Simulation summary

Task: estimate the r2SCAN+rVV10 result for ZrCp(NMe2)3 adsorbed on bare NiSi(010), in the setting Pnma, whose b is the shortest axis (adsorbed as the whole molecule, 0.44 per square nanometre) (remark: not checked against measurements; partly dissociated, with a bond stretched by over 18%; the thin slab distorts; the surface is metastable, as it has a lower form).
Answer: E_ads (negative for stable adsorption) -3.02 eV

Q: What does rev-vdW-DF2 give for CH2CNH adsorbed on Pt(111) (remark: this method missed its lab check)?
A: The adsorption energy (negative values indicate binding) is -2.02 eV and the reaction energy to form it from the gases CH4, NH3 and H2 is 2.28 eV.

Task: estimate the r2SCAN+rVV10 result for RuCp2 adsorbed on GaN(0001), with three Cl for every four top Ga atoms (adsorbed as the whole molecule, 0.95 per square nanometre) (remark: not checked against measurements; the gap nearly closes, so it's sensitive to the cell and method; the slab has an unscreened polarization field).
Answer: E_ads (negative for stable adsorption) -0.47 eV

Q: What does ωB97M-V//r2SCAN+rVV10 give for SiHMe3 adsorbed on bare wurtzite ZnO(10-10) (adsorbed as the whole molecule, 0.75 per square nanometre) (remark: not checked against measurements; at best metastable, as a reacted form is lower in r2SCAN+rVV10)?
A: The E_ads (negative for stable adsorption) is -0.88 eV.

Q: What does rev-vdW-DF2//r2SCAN+rVV10 give for AlMe2(OiPr) adsorbed on α-cristobalite SiO2(101) with 4.9 F per nm² (adsorbed as the whole molecule, 0.61 per square nanometre) (remark: not checked against measurements; counts from the monomer, though the vapour can be largely dimers)?
A: The E_ads (negative for stable adsorption) is -1.09 eV.

Task: estimate the rev-vdW-DF2 result for CH3N(CH3)CH2C(CH3)O adsorbed on (110)-oriented, Al/Ni-terminated NiAl after prior adsorption of 6.4 O atoms per nm² (supercell area of 0.94 nm²) (remark: this method missed its lab check on clean surfaces; the surface itself rearranges; the layer rearranges into a higher form than its reference, and a lower one may exist; the search may have missed a lower arrangement of the layer).
Answer: adsorption energy (negative values indicate binding) -2.03 eV and change in adsorbate binding energy from the clean surface (positive = weakened, negative = strengthened) -0.44 eV

Q: What does rev-vdW-DF2//r2SCAN+rVV10 give for MoCl5 over fluorinated rutile TiO2(110) bearing F at 5.2 nm⁻² in terminal and 5.2 nm⁻² in bridging sites (adsorbed as the whole molecule, 0.87 per square nanometre) (remark: not checked against measurements; the gap nearly closes, so it's sensitive to the cell and method; depends on the slab's thickness; the surface is metastable, as it has a lower form)?
A: The E_ads (negative for stable adsorption) is -0.67 eV.

Q: What does optB88-vdW//rev-vdW-DF2 give for SiH4 adsorbed on Ni-terminated δ-Ni2Si(100) (axes b < a < c) precovered with 5.7 CO per nm² (1.05 nm² cell) (remark: the same calculation in rev-vdW-DF2 missed its lab check on clean surfaces; the layer rearranges into a higher form than its reference, and a lower one may exist; it may split as it lands)?
A: The adsorption energy (negative values indicate binding) is -1.25 eV and the change in adsorbate binding energy from the clean surface (positive = weakened, negative = strengthened) is 0.30 eV.